Computed values

formula & symmetry & functional & formation energy [eV per atom] \\
\hline
Cs2NaSbCl6 double perovskite & Fm-3m & HSE06+D3 & -1.8 \\
Ba$_{2}$HfTiO$_{6}$ & Fm$\bar{3}$m, No. 225 & r2SCAN meta-GGA & -3.5 \\
AsTeI & R3m & r²SCAN+rVV10 & -0.1 \\
LiBaLuO3 & Cmcm & r²SCAN+rVV10 & -3.1 \\
RaAg2 & I41/amd & r2SCAN meta-GGA & -0.2 \\
BaPt$_{2}$Cd$_{2}$ & I4/mmm, No. 139 & DFT (PBEsol) & -0.5 \\
Lu$_{2}$Mg$_{2}$Ir & I4/mmm, No. 139 & r²SCAN+rVV10 & -0.5 \\
YSc$_{2}$Se$_{3}$Cl$_{3}$ & Pmmn, No. 59 & r²SCAN+rVV10 & -2.3 \\